Calculated properties

Calculations on GdOBr [Pmmn] with GGA-PBE yield a computed minimum direct band gap of 2.79 eV.